{"formula": "AuLa₂Mg₄Rh", "sg": "Amm2, No. 38", "xc": "r2SCAN", "mean La Bader volume [Å3]": 26.8, "mean Mg Bader volume [Å3]": 12.7, "mean Rh Bader volume [Å3]": 44.1, "mean Au Bader volume [Å3]": 43.1}
{"formula": "V₂S₃ (vanadium sesquisulfide)", "sg": "P1̄, No. 2", "xc": "HSE06", "theoretical bandgap [eV]": 0.71}
{"formula": "As₃NSe₄Y₈", "sg": "R3̄m, No. 166", "xc": "r2SCAN", "unscreened Drude plasma frequency ħω_p [eV]": 3.45, "smallest eigenvalue of the unscreened plasma frequency tensor [eV]": 3.13, "lowest-energy plasmon [eV]": 16.42, "solar absorptance αs (opaque) [%]": 60, "VLT (10 nm film) [%]": 73, "hyperbolic window width [eV]": 0.00}
{"formula": "P₆Sc₅Zr", "sg": "C2/m, No. 12", "xc": "r2SCAN", "average partial charge on scandium by Bader partitioning [e]": 1.70, "average partial charge on zirconium by Bader partitioning [e]": 1.88, "average partial charge on phosphorus by Bader partitioning [e]": -1.73}
{"formula": "BaCrF₇", "sg": "P2₁/c, No. 14", "xc": "r²SCAN+U", "Cr quadrupolar coupling magnitude [MHz]": 30.9, "highest nuclear quadrupole resonance frequency of chromium [MHz]": 16.2}
{"formula": "GeI₈Li₆", "sg": "Fm3̄m, No. 225", "xc": "HSE06", "theoretical bandgap [eV]": 3.31}
{"formula": "LiSe₃TlU", "sg": "Cmcm, No. 63", "xc": "r²SCAN+rVV10", "shortest Li–Se bond length [Å]": 2.51, "shortest U–Se bond length [Å]": 2.84, "shortest Tl–Se bond length [Å]": 3.25}
{"formula": "Am₃N₂", "sg": "P3̄m1, No. 164", "xc": "r²SCAN+rVV10", "magnitude of the Am spin magnetic moment with spin-orbit coupling [Bohr magnetons]": 5.63, "magnitude of the N spin magnetic moment with spin-orbit coupling [Bohr magnetons]": 0.23, "total spin mag. moment incl. SO coupling [μB per formula unit]": 20.16}